According to rev-vdW-DF2, distorted cubic TaN(100), bare, with adsorbed O$_{3}$ (coverage 0.65 per nm², intact) (remark: the same calculation in r2SCAN+rVV10 missed its lab check; the thin slab distorts; the surface is metastable, as it has a lower form; at best metastable, as a reacted form is lower in r2SCAN+rVV10) has an adsorption energy, defined as E(adsorbate/surface) − E(surface) − E(free adsorbate) of -5.46 eV. According to vdW-DF2, AlMe3 adsorbed on bare Mo(110) (coverage 0.89 per nm², intact) (remark: the same calculation in r2SCAN+rVV10 missed its lab check; counts from the monomer, though the vapour can be largely dimers; at best metastable, as a reacted form is lower in r2SCAN+rVV10) has an adsorption energy, defined as E(adsorbate/surface) − E(surface) − E(free adsorbate) of -0.84 eV. According to rev-vdW-DF2//r2SCAN+rVV10, AlMe2Cl adsorbed on α-quartz SiO2(0001) with 9.7 F per nm² (coverage 0.70 per nm², intact) (remark: not checked against measurements; counts from the monomer, though the vapour can be largely dimers; at best metastable, as a reacted form is lower in r2SCAN+rVV10) has an adsorption energy, defined as E(adsorbate/surface) − E(surface) − E(free adsorbate) of -0.42 eV. According to optB88-vdW//rev-vdW-DF2, Rh(CH$_{2}$CHCH$_{2}$)$_{3}$ on NH-precovered Rh(111) (5.7 NH/nm²) (1.57 nm² cell) (remark: the same calculation in rev-vdW-DF2 missed its lab check on clean surfaces) has an energy of adsorption (negative = exothermic) of -0.90 eV. According to HSE06-D3//r2SCAN+rVV10, β-phase Si$_{3}$N$_{4}$(0001) with 6.0 OH and 6.0 NH per square nanometre and HBr adsorbed on it (coverage 0.67 per nm², intact) (remark: not checked against measurements; the surface is metastable, as it has a lower form) has an adsorption energy, defined as E(adsorbate/surface) − E(surface) − E(free adsorbate) of -0.35 eV. At the RPBE-D3//r2SCAN+rVV10 level, an otherwise bare InP(110) slab with adsorbed InMe3 (coverage 0.68 per nm², intact) (remark: the same calculation in r2SCAN+rVV10 missed its lab check; partly dissociated, with a bond stretched by over 18%; at best metastable, as a reacted form is lower in r2SCAN+rVV10) shows an adsorption energy, defined as E(adsorbate/surface) − E(surface) − E(free adsorbate) of -1.10 eV. At the HSE06-D3//r2SCAN+rVV10 level, AsH$_{3}$/chlorinated m-HfO$_{2}$($\bar{1}$11) with 2.3 terminal + 6.9 bridging Cl nm⁻² (coverage 0.76 per nm², intact) (remark: not checked against measurements) shows an adsorption energy, defined as E(adsorbate/surface) − E(surface) − E(free adsorbate) of -0.34 eV. According to ωB97M-V//r2SCAN+rVV10, iPrOH adsorbed on Si0.5Ge0.5(100)-(2×1), with one H on each dimer atom (coverage 0.82 per nm², intact) (remark: not checked against measurements; one random arrangement of the alloy) has an adsorption energy, defined as E(adsorbate/surface) − E(surface) − E(free adsorbate) of -0.44 eV. According to vdW-DF2, the bare Co(0001) surface with adsorbed ethanethiol (coverage 1.19 per nm², intact) (remark: the same calculation in r2SCAN+rVV10 missed its lab check; at best metastable, as a reacted form is lower in r2SCAN+rVV10) has an adsorption energy, defined as E(adsorbate/surface) − E(surface) − E(free adsorbate) of -0.55 eV. According to RPBE-D3//r2SCAN+rVV10, ZrCl$_{4}$ on the 2×1 reconstructed Ge(100) surface terminated by one H per dimer atom (coverage 0.78 per nm², intact) (remark: not checked against measurements) has an adsorption energy, defined as E(adsorbate/surface) − E(surface) − E(free adsorbate) of -0.56 eV. At the vdW-DF2 level, ZrCl$_{4}$/O-terminated TiN(111), O filling the next N layer, one in three O bearing H (coverage 1.08 per nm², intact) (remark: not checked against measurements; an idealized termination) shows an adsorption energy, defined as E(adsorbate/surface) − E(surface) − E(free adsorbate) of -0.93 eV. According to RPBE//rev-vdW-DF2, CH3CH2CH2CH3 adsorbed on Si-terminated HfSi(210) (axes b < c < a) (remark: the same calculation in rev-vdW-DF2 missed its lab check) has an energy of adsorption (negative = exothermic) of 0.18 eV and an E$_{f}$ (vs. CH$_{4}$(g), H$_{2}$(g)) of 2.56 eV. According to rev-vdW-DF2, H2 adsorbed on Si-terminated CoSi2(111) precovered with 8.1 Cl per nm² (1.12 nm² cell) (remark: this method missed its lab check on clean surfaces; the surface itself rearranges) has an energy of adsorption (negative = exothermic) of -0.04 eV and an adsorption energy relative to that on the clean surface (positive = destabilized) of 0.01 eV. At the r2SCAN+rVV10//rev-vdW-DF2 level, RuF3 adsorbed on Al-terminated RuAl(100) precovered with 7.4 C per nm² (surface cell area 1.07 nm²) (remark: the same calculation in rev-vdW-DF2 missed its lab check on clean surfaces; the surface itself rearranges; the layer rearranges into a lower form than its reference; the layer has a lower arrangement that the search missed; the search may have missed a lower arrangement of the layer) shows an energy of adsorption (negative = exothermic) of -6.73 eV. At the HSE06-D3//r2SCAN+rVV10 level, SiH$_{4}$ adsorption on NH$_{2}$- and H-covered Si(100)-2×1, one NH$_{2}$ and one H per dimer, all NH$_{2}$ on the same side of the row (coverage 0.85 per nm², intact) (remark: not checked against measurements) shows an adsorption energy, defined as E(adsorbate/surface) − E(surface) − E(free adsorbate) of -0.27 eV. At the vdW-DF2 level, RuO$_{4}$ on Ir(111) precovered with 0.25 ML O in fcc sites, (2×2) cell (coverage 0.98 per nm², intact) (remark: not checked against measurements; a bond of the surface opens) shows an adsorption energy, defined as E(adsorbate/surface) − E(surface) − E(free adsorbate) of -1.42 eV.